Calculated properties

Q: What does DFT (r2SCAN) give for N on O's site next to interstitial H in monoclinic ZrO2 in P21/c (charge 0, on the O site with 3 Zr at 2.05 to 2.16 Å, atom: O with 4 Zr at 2.13 to 2.28 Å and 1 N at 2.60 Å, 2.6 Å from the defect)?
A: The ground-state q_Bader(O) is -1.36 e and the Δq_Bader(O) relative to the pristine bulk is 0.00 e.

Task: estimate the RPBE//r²SCAN+rVV10 result for the reaction In (adatom) + Si (top layer) → In (top layer) + Si (adatom) (an adatom's exchange into the top layer) on clean Si(001)-2×1, strained by −3.0% in its plane (2.22 nm² cell) (remark: not checked against measurements; its electronic state is in doubt).
Answer: ΔE_rxn, product at the best site found 0.95 eV

Q: What does RPBE ΔSCF on r²SCAN+rVV10 geometries give for a C atom (in C4FeO4; bonded to O and Fe, and to Cu of the surface; one of 2 alike) of reacted Fe(CO)5 (split into C4FeO4 (on Cu) and CO (on Cu)) on bare Cu(111) surface (surface coverage 1.14 nm⁻²) (remark: its lab check passed, but had no case like this; other products may be lower)?
A: The BE(C 1s) relative to the Fermi edge with single-line experimental calibration is 285.71 eV.

Q: What does LAK give for O interstitial in a stack of monoclinic HfO2(010) between two W(110) electrodes (1.7 Å from the terminating plane of the electrode at interface 1, density per area 9.4×10¹³ cm⁻²) (remark: one site in one model; only its sign was checked against measurements)?
A: The change in electron barrier height, ΔΦB,n (positive = higher EWF) is 0.09 eV.

Q: What does hybrid DFT (HSE06) give for the point defect N_O in theta-Al2O3 (charge +2, spin 1/2, on the O site with 3 Al at a mean 1.83 Å, about C1 symmetry, nucleus: Al with 5 O at 1.85 to 2.01 Å and 1 N at 2.08 Å, 2.08 Å from the atom with the most spin)?
A: The quadrupole coupling constant CQ(²⁷Al) is -2.70 MHz, the η is 0.58, the site spin magnetisation (Voronoi-cell integration) is -0.001 electrons, the integrated s spin density inside the atomic PAW sphere is -0.002 electrons, the Np↑ − Np↓ in the atom's PAW sphere is -0.002 electrons and the d-projected spin magnetization within the atom's PAW sphere is 0.001 electrons.

Q: What does DD-r²SCAN give for In on Hf's site next to a vacancy of O in monoclinic HfO2 in P21/c (on the O site with 3 Hf neighbours at a mean 2.08 Å, net spin 1 μB at charge +2 and 0 μB at charge +1) (remark: the host itself traps this carrier about as well)?
A: The (2+/+) CTL above the VBM is 0.70 eV and the (2+/+) CTL below the CBM is 5.88 eV.

Task: estimate the HSE06-D3(BJ)//r²SCAN+rVV10 result for the ligand transfer F* + TiCl4 → Cl* + TiFCl3, which hands Cl to a top Al atom (originally bonded to 5 F) on α-AlF3(01-12) at the pentacoordinated surface site (1.92 nm² supercell) (remark: not checked against measurements; the ligand ends on another atom).
Answer: reaction energy at infinite separation of both reactants and products 0.11 eV and reaction energy of the product desorption step 0.49 eV

Q: What does ωB97M-V//ωB97X-D3(BJ) give for dissociative ionization of gaseous RuClBr into RuBr + Cl⁺ + 2 e⁻ by electron impact (remark: not checked against measurements)?
A: The thermochemical onset at 0 K is 16.71 eV.

Task: estimate the harmonic transition-state theory on rev-vdW-DF2 result for the reaction cyclo[C(C)CCHC(CC)CHCH]* → CCHC(CC)CHCHCC* on Ru(0001) precovered with 9.8 O per nm² (supercell area of 1.02 nm²) (remark: this method missed its lab check on clean surfaces' barriers; the layer rearranges into a higher form than its reference, and a lower one may exist; an adsorbed state may be short-lived).
Answer: lg(k_rev/s⁻¹) at 300 °C 6.3

Task: estimate the HSE06 ΔSCF on r²SCAN geometries result for an O atom (neighbours Ga at 1.88 Å (which has 4 O), In at 2.14 Å (5 O), In at 2.40 Å (6 O)) in amorphous 10:1:1 indium-gallium-zinc oxide (non-defective cell, melt-quench realization 4) (remark: not checked against measurements; a learned potential made the glass).
Answer: core-electron binding energy shift ΔCEBE of O 1s from the O mean in the defect-free film 0.14 eV

Q: What does r²SCAN-D4//ωB97X-D3(BJ) give for dissociative ionization of gaseous GaCl2I into GaCl2 + I⁺ + 2 e⁻ by electron impact (remark: not checked against measurements)?
A: The thermochemical onset at 0 K is 13.25 eV.

Q: What does RPBE give for migration of the F interstitial in Ag (path: the lowest for long-range travel) (remark: a doubtful electronic state)?
A: The activation energy for migration is 0.21 eV.

Task: estimate the rev-vdW-DF2 result for H atom transfer from adsorbed CH2CH to the Al-terminated Al3Ti(110) surface, leaving CH2C* (remark: this method missed its lab check).
Answer: Ea from the adsorbed reactant 0.45 eV

Task: estimate the r²SCAN+rVV10 result for cation-anion co-doped ZrO2 (Nb on 3.12% of metal sites, N on 1.56% of anion sites) in the antipolar orthorhombic Pbca phase (relaxed lattice parameters and positions (zero stress), one Zr31NbO63N SQS, no configurational averaging).
Answer: effective coordination of Nb atoms 5.8, average first-shell bond length of Nb 2.050 angstrom, effective coordination of Zr atoms 6.8, average first-shell bond length of Zr 2.150 angstrom, effective coordination of O atoms 3.5 and average first-shell bond length of O 2.147 angstrom

Task: estimate the HISS result for the H_i–V_O center in InGaZnO4 in P2/m, no. 10 (ordered cation arrangement, at the O site with 1 Ga and 3 In nearest neighbours, mean distance 2.15 Å, net magnetization 0 μB in charge state +3 and 1 μB in charge state +2, metastable structure in charge state +2) (remark: one charge is never the lowest (negative U); the pair isn't bound at some charges; an unsure charge correction).
Answer: mass-weighted atomic displacement between the relaxed +3 and +2 charge states 3.83 amu^½ Å and ΔR_max between charge states +3 and +2 0.20 angstrom

Task: estimate the DFT (LDA) result for polar orthorhombic HfO2 (space group Pca2_1) with 12.5% of the cations replaced by Al and 6.25% of the anions replaced by F (stress-free, one Hf28Al4O60F4 SQS, monodomain, 1 = long axis, 3 = polarization direction with fluorite as the nonpolar reference) (remark: not checked against measurements; a more distorted form of the stress-free polar phase is lower).
Answer: piezoelectric modulus e33 -1.41 C/m², piezoelectric modulus e31 -2.24 C/m², piezoelectric modulus e32 -1.67 C/m², piezoelectric modulus e15 -0.39 C/m² and piezoelectric modulus e24 0.51 C/m²

Q: What does scalar-relativistic r²SCAN give for the Br + Xe system (two neutral atoms in free space) (interaction energy as a fraction of the bare internuclear repulsion, lowest state identified) (remark: not checked against measurements)?
A: The screening function φ(1.3 Å) is 0.00380, the screening function φ(1.4 Å) is 0.00285, the screening function φ(1.5 Å) is 0.00214, the screening function φ(1.6 Å) is 0.00160, the screening function φ(1.8 Å) is 0.000903 and the screening function φ(2 Å) is 0.000489.

Task: estimate the r²SCAN with spin–orbit coupling + Boltzmann transport with a constant relaxation time result for In3Te4 in R-3m, no. 166 (crystal structure from r2SCAN) (remark: the same calculation in r2SCAN missed its lab check on Hall coefficients for a constant mean free path; without dispersion, so weakly bound layers or chains may lie too far apart; so anisotropic that a polycrystal's value can lie far from the mean).
Answer: ordinary low-field Hall coefficient RH for B ∥ a at 295 K (negative for electrons) -22.7 ×10⁻¹⁰ m³/C, weak-field ordinary Hall constant at 295 K for a c-axis field (positive if hole-like) -13.6 ×10⁻¹⁰ m³/C and orientationally averaged weak-field ordinary Hall coefficient at 295 K -19.7 ×10⁻¹⁰ m³/C

Task: estimate the r²SCAN ΔSCF result for an O atom (bonded to 2 W at 2.03 to 2.17 Å and 2 Zr at 2.13 to 2.20 Å; 2.4 Å from the defect's centre; 1.5 Å outside the electrode's outer plane that the polarization points towards) at interstitial H (0.4 Å outside the electrode's outer plane that the polarization points towards) in a stack of W(001)/Hf0.5Zr0.5O2 (orthorhombic)/W(001) + 6.0 O/nm² (remark: atoms' shifts narrowly missed their lab check; one small model of the interface; the stack has a lower, rebuilt form; the oxide's binding energies are probably too high).
Answer: O 1s XPS peak position in binding energy (EF = 0, calibrated to one measured peak) 530.82 eV

Q: What does LAK on r²SCAN geometries give for an O atom (neighbours Ga at 1.81 Å (which has 4 O), In at 2.18 Å (5 O), In at 2.18 Å (6 O); 2.78 Å from the defect) at an O vacancy (charge +1; the missing O was bonded to 1 In, 1 Ga and 1 Zn; nearest metals In at 1.9 Å, Zn at 2.0 Å, Ga at 2.7 Å, Zn at 3.4 Å and Ga at 3.5 Å) in amorphous 1:2:1 indium-gallium-zinc oxide (remark: a learned potential made the glass; it may ionize in a larger cell; this form is never the stable one in HSE06)?
A: The local s spin magnetization inside the PAW sphere is 0.005 electrons and the np↑ − np↓ within the atomic PAW sphere is 0.037 electrons.

Task: estimate the r²SCAN+rVV10 with HSE06 band edges result for the point defect Ge_Cd in wurtzite CdS (Δμi = 0 for all elements, relative to the elemental phases) (remark: not checked against measurements).
Answer: defect formation energy with EF halfway between the VBM and CBM 1.41 eV and most stable charge state with the Fermi level at midgap 2 e

Q: What does r²SCAN+rVV10 give for Pbcn-HfO2 containing 12.5 at.% Ta (cation basis) and 6.25 at.% N (anion basis) (relaxed lattice parameters and positions (zero stress), one Hf28Ta4O60N4 SQS, no configurational averaging)?
A: The effective coordination of Ta atoms is 5.4, the average first-shell bond length of Ta is 1.998 angstrom, the effective coordination of Hf atoms is 5.8, the average first-shell bond length of Hf is 2.083 angstrom, the effective coordination of O atoms is 2.9 and the average first-shell bond length of O is 2.076 angstrom.

Task: estimate the r²SCAN-D4//rev-vdW-DF2 result for solid-phase Ga(C7H13N)(N3)H2 (with C7H13N given by the SMILES C1CN2CCC1CC2) (molecular solid with P21/c symmetry, 8-formula-unit primitive cell, idealized ordered version of a disordered crystal) (remark: the same calculation in rev-vdW-DF2 missed its lab check on differences between like compounds).
Answer: static-lattice sublimation energy 105.9 kJ/mol, ΔH_sub(298 K) estimated as ΔE_static − 2RT 101.0 kJ/mol and D4 dispersion contribution to the static sublimation energy 51.8 kJ/mol

Task: estimate the LC-ωPBE-D3(BJ)/SMD//B3LYP-D4 result for the aqueous cleavage of the Si-Ge bond of Si(OSiH3)(GeH3)2-GeH3 (a cluster model of SiGe under its native oxide) by HF (extra explicit waters: 3, etchant: 1 M, mechanism: associative, path: alternative to the lowest found) (remark: this method missed its lab check; ωB97M-V's barriers for Ge and SiGe are far above those from measured etch rates).
Answer: maximum Gibbs energy rise from the reactants or any minimum to a later transition state at 25 °C 97.6 kJ/mol

Q: What does DFT (r2SCAN) give for Mo in Im-3m, no. 229 (shear plane (110), shear direction [1-10], remaining stresses zero)?
A: The shortest Mo–Mo bond length at peak stress among bonds present in the unstrained crystal is 2.7 angstrom and the length of the longest original Mo–Mo bond at the stress maximum is 3.42 angstrom.

Task: estimate the rev-vdW-DF2//r²SCAN+rVV10 result for the etch step (*O)3SiF + HF(g) + HF(g) → (*O)2SiF2 + *OH + HF(g) (HF breaking the Si-O back bond, with a second HF as the proton's relay) on amorphous SiO2 surface with 1.4 free OH/nm² (Si site with initial bond lengths Si-F 1.58 Å and Si-O 1.63, 1.63, 1.65 Å, breaking the 1.65 Å bond, 1.45 nm² cell) (remark: not checked against measurements; a lower adsorbed state, with the proton already passed, may exist; one patch of a glass that a learned potential made; one site of one small amorphous model; the surface is metastable, as it has a lower form).
Answer: simultaneous adsorption energy of both reactant molecules (below zero when bound) -0.78 eV

Q: What does r²SCAN + Boltzmann transport give for hcp Mg in P6_3/mmc, no. 194?
A: The EMFP at 295 K, ∥ a (ρλ product / phonon-limited resistivity) is 25.4 nm, the phonon-limited electron mean free path at 295 K along the c axis, calculated as ρλ divided by the phonon-limited resistivity is 26.9 nm, the current-weighted electron mean free path along the a axis at 295 K is 27.0 nm and the λe along c (current-weighted, T = 295 K) is 28.4 nm.

Q: What does LDA on r²SCAN+rVV10 geometries give for an unsupported (010) thin film of brookite-phase TiO2 with 2 cation layers (indices in the a, b, c = 9.2, 5.4, 5.1 Å setting, adsorbate-free) (remark: not checked against measurements; these methods wrongly put other TiO2 phases below rutile)?
A: The energy of the parent bulk crystal relative to bulk rutile (P42/mnm) is -31.7 meV per cation.

Task: estimate the hybrid DFT (HSE06) result for a Si atom (bonded to 1 O at 1.64 Å and 3 Si at 2.33 to 2.36 Å; 1.0 Å into the Si0.75Ge0.25 from the interface) in a stack of nitrided SiO2 on Si0.75Ge0.25(110) strained to Si (remark: one small model of the interface).
Answer: ground-state IAO charge of Si 0.53 e

Task: estimate the DFT (r2SCAN) result for interstitial F at the metastable form of the coincidence interface of Al-terminated θ-CuAl2(001) with N-terminated WC-type TaN(0001) (one solute atom per 1.08 nm², matched at 3:15 surface cells, rotated by 15°, TaN strained by 0.1% and -3.7%) (remark: not checked against measurements; an idealized interface, with no sites tried inside the TaN; the clean interface may be only metastable; a lower structure may exist; the fracture surfaces are metastable; a lower, rearranged form on a fracture surface isn't counted; the host has moments that may be an artifact; the conductor would break within itself first).
Answer: bulk-to-free-surface segregation energy of an interstitial solute, bulk CuAl2 to TaN fracture surface (negative ⇒ segregation favoured) -2.36 eV

Q: What does scalar-relativistic MP2 give for the He + F system (two neutral atoms in free space) (lowest potential curve found, separated-atom asymptote set to zero) (remark: not checked against measurements)?
A: The pair potential V(r) at r = 0.6 Å is 24.78 eV, the pair potential V(r) at r = 0.7 Å is 16.34 eV, the pair potential V(r) at r = 0.8 Å is 11.59 eV, the pair potential V(r) at r = 0.9 Å is 7.997 eV, the pair potential V(r) at r = 1 Å is 5.388 eV and the pair potential V(r) at r = 1.1 Å is 3.626 eV.

Q: What does r²SCAN+rVV10 give for an isolated Mo atom on suspended graphene with a 555-777 reconstructed double vacancy (remark: this method missed its lab check; the saddle is unconfirmed)?
A: The energy at the top of the pass-through barrier, relative to the atom far from the sheet is 1.33 eV, the energy relative to bulk Mo at the transition state for passing through is 7.33 eV and the relative energy of the pass-through transition state (zero: adatom on pristine sheet) is 1.63 eV.